gas-phase reaction MnBr3 → MnBr2 + Br by a collision-limit estimate on r²SCAN-D4//PBE0-D3(BJ) (remark: not checked against measurements) => upper-limit estimate of log10(k∞ / s⁻¹) at T = 200 °C -3.2, upper-limit estimate of log10(k∞ / s⁻¹) at T = 300 °C 0.0, upper-limit estimate of log10(k∞ / s⁻¹) at T = 400 °C 2.3
gas-phase reaction InH2Cl → InH2 + Cl by a collision-limit estimate on ωB97M(2)//PBE0-D3(BJ) (remark: not checked against measurements) => upper-limit estimate of log10(k∞ / s⁻¹) at T = 200 °C -29.1, upper-limit estimate of log10(k∞ / s⁻¹) at T = 300 °C -21.2, upper-limit estimate of log10(k∞ / s⁻¹) at T = 400 °C -15.7
the gas-phase reaction IrCp(CO)(PH3) → IrCp(PH3) + CO by a collision-limit estimate on PBE0-D3(BJ) (remark: not checked against measurements; a species has a lower, rearranged form) => upper-limit estimate of log10(k∞ / s⁻¹) at T = 200 °C -15.3, upper-limit estimate of log10(k∞ / s⁻¹) at T = 300 °C -9.4, upper-limit estimate of log10(k∞ / s⁻¹) at T = 400 °C -5.3
gas-phase reaction SbH2(iPr) → SbH2 + iPr by a collision-limit estimate on r²SCAN-D4//PBE0-D3(BJ) (remark: not checked against measurements) => upper-limit estimate of log10(k∞ / s⁻¹) at T = 200 °C -1.8, upper-limit estimate of log10(k∞ / s⁻¹) at T = 300 °C 1.7, upper-limit estimate of log10(k∞ / s⁻¹) at T = 400 °C 4.2
gas-phase reaction Mo(iPrCp)2H2 → Mo(iPrCp)2H + H by a collision-limit estimate on ωB97M-V//PBE0-D3(BJ) (remark: not checked against measurements) => upper-limit estimate of log10(k∞ / s⁻¹) at T = 200 °C -13.4, upper-limit estimate of log10(k∞ / s⁻¹) at T = 300 °C -8.1, upper-limit estimate of log10(k∞ / s⁻¹) at T = 400 °C -4.4
gas-phase reaction NbF5(PMe3) → NbF5 + PMe3 by a collision-limit estimate on PBE0-D3(BJ) (remark: not checked against measurements) => upper-limit estimate of log10(k∞ / s⁻¹) at T = 200 °C 5.0, upper-limit estimate of log10(k∞ / s⁻¹) at T = 300 °C 7.1, upper-limit estimate of log10(k∞ / s⁻¹) at T = 400 °C 8.6
the gas-phase reaction ZnMe(OSiH3) → Zn(OSiH3) + Me by a collision-limit estimate on r²SCAN-D4//PBE0-D3(BJ) (remark: not checked against measurements) => upper-limit estimate of log10(k∞ / s⁻¹) at T = 200 °C -15.7, upper-limit estimate of log10(k∞ / s⁻¹) at T = 300 °C -9.9, upper-limit estimate of log10(k∞ / s⁻¹) at T = 400 °C -5.8
gas-phase reaction ZrH → Zr + H by a collision-limit estimate on CCSD(T)//PBE0-D3(BJ) (remark: not checked against measurements; spin-orbit coupling is treated only roughly; a ground state's spin is unsure) => upper-limit estimate of log10(k∞ / s⁻¹) at T = 200 °C -10.8, upper-limit estimate of log10(k∞ / s⁻¹) at T = 300 °C -6.3, upper-limit estimate of log10(k∞ / s⁻¹) at T = 400 °C -3.2
gas-phase reaction PMe2(SH) → PMe2 + SH by a collision-limit estimate on PBE0-D3(BJ) (remark: not checked against measurements) => upper-limit estimate of log10(k∞ / s⁻¹) at T = 200 °C -14.2, upper-limit estimate of log10(k∞ / s⁻¹) at T = 300 °C -8.6, upper-limit estimate of log10(k∞ / s⁻¹) at T = 400 °C -4.7
gas-phase reaction NbF5(py) → NbF5 + pyridine, py: pyridine by a collision-limit estimate on ωB97M(2)//PBE0-D3(BJ) (remark: not checked against measurements) => upper-limit estimate of log10(k∞ / s⁻¹) at T = 200 °C 3.9, upper-limit estimate of log10(k∞ / s⁻¹) at T = 300 °C 6.5, upper-limit estimate of log10(k∞ / s⁻¹) at T = 400 °C 8.2
the gas-phase reaction PbF → Pb + F by a collision-limit estimate on ωB97M(2)//PBE0-D3(BJ) (remark: not checked against measurements; spin-orbit coupling is treated only roughly) => upper-limit estimate of log10(k∞ / s⁻¹) at T = 200 °C -28.6, upper-limit estimate of log10(k∞ / s⁻¹) at T = 300 °C -21.1, upper-limit estimate of log10(k∞ / s⁻¹) at T = 400 °C -15.8
the gas-phase reaction SnCl3(OPh) → SnCl3 + OPh by a collision-limit estimate on ωB97M-V//PBE0-D3(BJ) (remark: not checked against measurements) => upper-limit estimate of log10(k∞ / s⁻¹) at T = 200 °C -6.4, upper-limit estimate of log10(k∞ / s⁻¹) at T = 300 °C -1.9, upper-limit estimate of log10(k∞ / s⁻¹) at T = 400 °C 1.2
gas-phase reaction Ir(Me-amd)(chd) → Ir(Me-amd) + chd, Me-amd: N,N'-dimethylacetamidinato, chd: 1,3-cyclohexadiene by a collision-limit estimate on r²SCAN-D4//PBE0-D3(BJ) (remark: not checked against measurements) => upper-limit estimate of log10(k∞ / s⁻¹) at T = 200 °C -25.5, upper-limit estimate of log10(k∞ / s⁻¹) at T = 300 °C -17.4, upper-limit estimate of log10(k∞ / s⁻¹) at T = 400 °C -11.7
gas-phase reaction BMe(NH2)2 → B(NH2)2 + Me by a collision-limit estimate on CCSD(T)//PBE0-D3(BJ) (remark: not checked against measurements) => upper-limit estimate of log10(k∞ / s⁻¹) at T = 200 °C -29.6, upper-limit estimate of log10(k∞ / s⁻¹) at T = 300 °C -21.1, upper-limit estimate of log10(k∞ / s⁻¹) at T = 400 °C -15.2
the gas-phase reaction NbF5(PH3) → NbF5 + PH3 by a collision-limit estimate on ωB97M-V//PBE0-D3(BJ) (remark: not checked against measurements) => upper-limit estimate of log10(k∞ / s⁻¹) at T = 200 °C 12.2, upper-limit estimate of log10(k∞ / s⁻¹) at T = 300 °C 13.1
gas-phase reaction InH2(NH2) → InH(NH2) + H by a collision-limit estimate on PBE0-D3(BJ) (remark: not checked against measurements) => upper-limit estimate of log10(k∞ / s⁻¹) at T = 200 °C -15.4, upper-limit estimate of log10(k∞ / s⁻¹) at T = 300 °C -9.8, upper-limit estimate of log10(k∞ / s⁻¹) at T = 400 °C -5.8
the gas-phase reaction BiH2(iBu) → BiH2 + iBu by a collision-limit estimate on ωB97M-V//PBE0-D3(BJ) (remark: not checked against measurements) => upper-limit estimate of log10(k∞ / s⁻¹) at T = 200 °C -2.3, upper-limit estimate of log10(k∞ / s⁻¹) at T = 300 °C 1.4, upper-limit estimate of log10(k∞ / s⁻¹) at T = 400 °C 4.0
gas-phase reaction GaEt3(OH2) → GaEt3 + H2O by a collision-limit estimate on CCSD(T)//PBE0-D3(BJ) (remark: not checked against measurements; at the collision or kT/h limit) => upper-limit estimate of log10(k∞ / s⁻¹) at T = 300 °C 13.1
the gas-phase reaction CoCp(C2Me2)(CO) → CoCp(CO) + butyne, C2Me2: 2-butyne, butyne: 2-butyne by a collision-limit estimate on ωB97M-V//PBE0-D3(BJ) (remark: not checked against measurements; unsure, as CCSD(T) disagrees; at the collision or kT/h limit) => upper-limit estimate of log10(k∞ / s⁻¹) at T = 400 °C 13.1
gas-phase reaction TaBr5 → TaBr4 + Br by a collision-limit estimate on PBE0-D3(BJ) (remark: not checked against measurements) => upper-limit estimate of log10(k∞ / s⁻¹) at T = 200 °C -13.0, upper-limit estimate of log10(k∞ / s⁻¹) at T = 300 °C -7.8, upper-limit estimate of log10(k∞ / s⁻¹) at T = 400 °C -4.1
gas-phase reaction [AlMe2(OtBu)]2 → 2 AlMe2(OtBu) by a collision-limit estimate on ωB97M(2)//PBE0-D3(BJ) (remark: not checked against measurements) => upper-limit estimate of log10(k∞ / s⁻¹) at T = 200 °C -6.0, upper-limit estimate of log10(k∞ / s⁻¹) at T = 300 °C -1.3, upper-limit estimate of log10(k∞ / s⁻¹) at T = 400 °C 2.0
gas-phase reaction Pt(allyl)2 → Pt(allyl) + allyl by a collision-limit estimate on PBE0-D3(BJ) (remark: not checked against measurements) => upper-limit estimate of log10(k∞ / s⁻¹) at T = 200 °C -21.7, upper-limit estimate of log10(k∞ / s⁻¹) at T = 300 °C -14.3, upper-limit estimate of log10(k∞ / s⁻¹) at T = 400 °C -9.0
the gas-phase reaction Sn(OAc)2 → Sn(OAc) + OAc by a collision-limit estimate on r²SCAN-D4//PBE0-D3(BJ) (remark: not checked against measurements) => upper-limit estimate of log10(k∞ / s⁻¹) at T = 200 °C -22.0, upper-limit estimate of log10(k∞ / s⁻¹) at T = 300 °C -14.7, upper-limit estimate of log10(k∞ / s⁻¹) at T = 400 °C -9.6
gas-phase reaction InH3(NH3) → InH3 + NH3 by a collision-limit estimate on PBE0-D3(BJ) (remark: not checked against measurements) => upper-limit estimate of log10(k∞ / s⁻¹) at T = 200 °C 8.3, upper-limit estimate of log10(k∞ / s⁻¹) at T = 300 °C 9.6, upper-limit estimate of log10(k∞ / s⁻¹) at T = 400 °C 10.6
gas-phase reaction Si(OH)(OMe)3 → Si(OMe)3 + OH by a collision-limit estimate on CCSD(T)//PBE0-D3(BJ) (remark: not checked against measurements) => upper-limit estimate of log10(k∞ / s⁻¹) at T = 200 °C -45.5, upper-limit estimate of log10(k∞ / s⁻¹) at T = 300 °C -34.4, upper-limit estimate of log10(k∞ / s⁻¹) at T = 400 °C -26.6
gas-phase reaction [Ag(Me-amd)]2 → 2 Ag(Me-amd), Me-amd: N,N'-dimethylacetamidinato by a collision-limit estimate on PBE0-D3(BJ) (remark: not checked against measurements) => upper-limit estimate of log10(k∞ / s⁻¹) at T = 200 °C -11.8, upper-limit estimate of log10(k∞ / s⁻¹) at T = 300 °C -6.1, upper-limit estimate of log10(k∞ / s⁻¹) at T = 400 °C -2.0
gas-phase reaction TiCl(NMe2)3 → TiCl(NMe2)2 + NMe2 by a collision-limit estimate on r²SCAN-D4//PBE0-D3(BJ) (remark: not checked against measurements) => upper-limit estimate of log10(k∞ / s⁻¹) at T = 200 °C -15.6, upper-limit estimate of log10(k∞ / s⁻¹) at T = 300 °C -9.3, upper-limit estimate of log10(k∞ / s⁻¹) at T = 400 °C -4.9
gas-phase reaction SiCl3I → SiCl2I + Cl by a collision-limit estimate on CCSD(T)//PBE0-D3(BJ) (remark: not checked against measurements) => upper-limit estimate of log10(k∞ / s⁻¹) at T = 200 °C -30.6, upper-limit estimate of log10(k∞ / s⁻¹) at T = 300 °C -22.2, upper-limit estimate of log10(k∞ / s⁻¹) at T = 400 °C -16.3
the gas-phase reaction NbF4(NMe2) → NbF4 + NMe2 by a collision-limit estimate on ωB97M-V//PBE0-D3(BJ) (remark: not checked against measurements) => upper-limit estimate of log10(k∞ / s⁻¹) at T = 200 °C -12.6, upper-limit estimate of log10(k∞ / s⁻¹) at T = 300 °C -7.1, upper-limit estimate of log10(k∞ / s⁻¹) at T = 400 °C -3.2
the gas-phase reaction TiCl3(OSiH3) → TiCl3 + OSiH3 by a collision-limit estimate on ωB97M(2)//PBE0-D3(BJ) (remark: not checked against measurements) => upper-limit estimate of log10(k∞ / s⁻¹) at T = 200 °C -32.5, upper-limit estimate of log10(k∞ / s⁻¹) at T = 300 °C -23.5, upper-limit estimate of log10(k∞ / s⁻¹) at T = 400 °C -17.2
gas-phase reaction [Ga(SiH3)3]2 → 2 Ga(SiH3)3 by a collision-limit estimate on ωB97M-V//PBE0-D3(BJ) (remark: not checked against measurements) => upper-limit estimate of log10(k∞ / s⁻¹) at T = 200 °C 11.6
the gas-phase reaction [In(OiPr)3]2 → 2 In(OiPr)3 by a collision-limit estimate on ωB97M(2)//PBE0-D3(BJ) (remark: not checked against measurements) => upper-limit estimate of log10(k∞ / s⁻¹) at T = 200 °C -6.0, upper-limit estimate of log10(k∞ / s⁻¹) at T = 300 °C -1.5, upper-limit estimate of log10(k∞ / s⁻¹) at T = 400 °C 1.6